Computed values

[optB88-vdW on rev-vdW-DF2 geometries] clean AlN(10-10) surface, ordered monolayer of the thiol C11H25NS (R-SH → RS* + H*, R = 11-aminoundecyl, H* on a surface anion), 3.24 × 10¹⁴ molecules/cm², 1 per cell (remark: this kind of calculation missed its lab check; such changes were mostly too negative): Φ_coated − Φ_uncoated (step in E_vac at zero band bending) = -1.81 eV
[B3LYP-D4/C-PCM with no outer waters] aqueous [Pt(C2H4NO2)(OH)3(H2O)] complex, octahedral, singlet, ligand bound by 1 amine N and 1 carboxyl O; ligand, in any protonation state: glycinate: O–H bond length of the H with the most positive partial charge = 0.975 Å, ZPE correction = 362.6 kJ/mol, coordination number of platinum = 6
[HSE06] m-zirconium oxide, Ag at the Zr position (Ag(Zr)), charge 0, spin 1/2, about C1 symmetry, nucleus: Zr with 7 O at 2.05 to 2.29 Å, 2.12 Å from the atom with the most spin (remark: a lower, rearranged state exists; the isotropic part lacks core polarization): axial hyperfine parameter b of ⁹¹Zr (defined by A∥ = a + 2b) = 0.65 MHz
[LAK on r2SCAN geometries] InGaZnO4 in the amorphous phase, Zn atom (bonded to 4 O; to 3 O without the defect; 3.34 Å from the defect) at an O vacancy (charge +2; the missing O was bonded to 4 Zn; nearest metals Zn at 2.3 Å, Zn at 2.4 Å, Zn at 2.4 Å, Zn at 3.3 Å and Zn at 3.4 Å) (remark: such values missed their lab check; a learned potential made the glass): QCC C_Q for Zn-67 = -32.9 MHz
[optB86b-vdW on r2SCAN geometries] hexagonal hafnium diboride (space group P6/mmm), Ni impurity, element-rich limits at μi = μi(pure element) or where a vacancy formation energy reaches zero, other compounds neglected (remark: not checked against measurements; may not be converged with the cell's size; this route is in doubt): equilibrium activation energy for diffusion by the interstitial mechanism, relative to its most stable site (Hf-rich limit) = 7.62 eV, equilibrium activation energy for diffusion by the interstitial mechanism, relative to its most stable site (B-rich limit) = 6.71 eV
[HSE06-D3(BJ)//r2SCAN+rVV10] non-crystalline SiO2 bearing 4.1 surface OH groups per nm², reaction (O)2Al(OiPr)* + H2O → (O)2Al(OH)* + iPrOH (co-reactant's ligand exchange; following O-H* + AlMe2(OiPr) → O-AlMe(OiPr)* + CH4 and then O-H* + O-AlMe(OiPr)* → (O)2Al(OiPr)* + CH4; the grafted Al is bonded to two O, one OH and one Si of the surface), computational cell spanning 1.45 nm^2 (remark: not checked against measurements; includes a rearrangement of the surface; one patch of a glass that a learned potential made): adsorption energy E_ads of the reactant (negative = exothermic) = -1.20 eV
[TASK] O vacancy with added S near the amorphous SiO2/amorphous InGaZnO4 interface, 0.8 Å into the a-InGaZnO4 from interface 1 (remark: one site in one model; a metastable level in HSE06; the glass itself may hold the carrier; the passivant doesn't stay bonded at the defect; includes a wider rearrangement of the stack; an unsure charge correction; its depth differs with its charge; the same calculation in HSE06 missed its lab check): Et − Ev (+5/+4), a-InGaZnO4 = 0.94 eV
[B3LYP-D4/C-PCM] Si(OH)F2-OSiH3 cluster (model for SiO2) at the second transition state of aqueous Si-O bond cleavage by acid hydrolysis with H3O⁺, 1 further explicit water, etchant at 1 mol/L, associative path; at this point: H transfer: r(Si–O_leaving) = 1.803 Å, magnitude of the imaginary vibrational frequency = 121 cm^-1
[harmonic transition-state theory on r2SCAN+rVV10//rev-vdW-DF2] reaction Rh(acac)(cod)* → Rh(cod)* + acac* on Rh(111) precovered with 15.9 Zn per nm², 1.57 nm² cell, acac: acetylacetonate, cod: 1,5-cyclooctadiene (remark: the same calculation in rev-vdW-DF2 missed its lab check on clean surfaces' barriers; the slab's lower magnetic state isn't used; may be too fast, as any rise to the separated fragments isn't counted): log₁₀ of the forward rate constant kf (s⁻¹) at 200 °C = 12.9, log₁₀ of the forward rate constant kf (s⁻¹) at 300 °C = 13.0, log₁₀ of the forward rate constant kf (s⁻¹) at 400 °C = 13.1, log₁₀ of the surface reaction probability per collision from the gas phase at 300 °C = 0.0
[PBE0-D3(BJ)//ωB97X-D3(BJ)] gas-phase reaction Nb(NH2)F4 + NH3 → Nb(NH2)2F3 + HF (remark: the same calculation in ωB97M-V missed its lab check on transition metals' reaction enthalpies): enthalpy of reaction at 298 K = 73.2 kJ/mol
[r2SCAN+rVV10] MoO2Cl2 on the GaAs(100) 2×2 reconstruction, As-dimer terminated, one H per dimer, adsorbed without dissociation, 0.78/nm²: deformation energy of the surface = 0.22 eV, deformation energy of the adsorbate = 0.80 eV, adsorbate-slab interaction energy, excluding deformation energies = -1.83 eV, nonlocal dispersion component of E_ads = -0.34 eV, adsorption-induced change in zero-point energy = 0.01 eV, highest adsorbate harmonic frequency = 997 cm^-1
[r²SCAN] amorphous indium zinc oxide with an atomic In:Zn ratio of 1:5, O atom (bonded to 1 In and 3 Zn at 1.93 to 2.29 Å) (the lower in coupling of 2 such), pristine structure from quench run 3 (remark: such values missed their lab check; a learned potential made the glass; the sign means little, as η is near 1): ¹⁷O quadrupolar coupling constant C_Q = -2.26 MHz, quadrupolar asymmetry parameter ηQ = 0.94